Computed values

Calculations on iron on a lattice site in alpha-Sn (12.5% Fe) with SCAN yield a density of states within about 0.4 eV of the Fermi level of 0.424 states/eV per atom, a spin polarisation near the Fermi level of 5.04 %, a net spin moment of the cell of 3.5 μB and a largest spin moment on one atom of 3.198 μB.

With r²SCAN, we obtain for Mg7AlPt4 (space group C2/m) (close pair) a density of states within about 0.4 eV of the Fermi level of 0.310 states/eV per atom.

With r2SCAN+SOC, we obtain for gamma TiAl a density of states within about 0.4 eV of the Fermi level of 0.808 states/eV per atom.

Calculations on TiTa2W3 (space group P4/mmm) with HSE12s yield a density of states within about 0.4 eV of the Fermi level of 0.921 states/eV per atom.

With PBEsol, we obtain for Li6LaCeBi4 (space group C2/m) a density of states within about 0.4 eV of the Fermi level of 0.714 states/eV per atom, a spin polarisation near the Fermi level of 72.39 %, a largest spin moment on one atom of 0.931 μB and an energy of mixing from Li3CeBi2 and Li3LaBi2 in the P-3m1 structure of 0.643 meV/atom.

With HSEsol, we obtain for a neutral silicon antisite on the zinc site (site 3 of 3) in Sr2Zn4GeSi3 (space group P-4m2) (30-atom cell) a density of states within about 0.4 eV of the Fermi level of 0.160 states/eV per atom.

With r2SCAN+rVV10, we obtain for CrRu3Al2 (space group Cmmm) a density of states within about 0.4 eV of the Fermi level of 0.630 states/eV per atom, a spin polarisation near the Fermi level of 45.85 % and a largest spin moment on one atom of 1.710 μB.

Calculations on a phosphorus substitutional on tellurium in Cu2ZnSnSe3Te (space group Cm) (1 in 4) with r2SCAN+rVV10 yield a density of states within about 0.4 eV of the Fermi level of 0.278 states/eV per atom.